DFT results

YSc (space group P-6m2), -2.4% biaxial strain in the (0001) plane / PBEsol+SOC / N(E) within ~0.2 eV of EF: 2.025 states/eV per atom / Fermi-surface average of vF: 2.167 10⁵ m/s
Mo2Ta2W (space group I4mm, No. 107), +1.5% biaxial strain in the (001) plane, other dimensions held / r2SCAN / N(E) within ~0.2 eV of EF: 0.504 states/eV per atom
AlCuOSe (space group R3m, No. 160) / PBE+D3(BJ) / N(E) within ~0.2 eV of EF: 0.242 states/eV per atom / Fermi-surface average of vF: 4.823 10⁵ m/s
NbO4W (space group Cmmm, No. 65), -2.4% biaxial strain in the (001) plane / LDA / N(E) within ~0.2 eV of EF: 0.502 states/eV per atom